Simulation summary

Compound	Case	Functional	Remark	Emission FWHM at 0 K for electron capture in charge state 0 [eV]
monoclinic hafnium oxide	manganese at the hafnium position, μ_tot(q = 0) = 3 μB, μ_tot(q = -1) = 4 μB	r2SCAN	such values missed their lab check	0.57